| Formula | Symmetry | Method | Result |
|---|---|---|---|
| tetragonal Si2BP | I-42d, No. 122 | DFT-r2SCAN | theoretical gap's slope with the logarithm of the volume 1.91 eV; gap's slope with pressure -15.2 meV per GPa; theoretical least direct gap's slope with the logarithm of the volume 1.91 eV |
| orthorhombic Cs2Te3 | Cmc2_1, No. 36 | r2SCAN+rVV10 | theoretical gap's slope with the logarithm of the volume -0.03 eV; gap's slope with pressure 1.9 meV per GPa |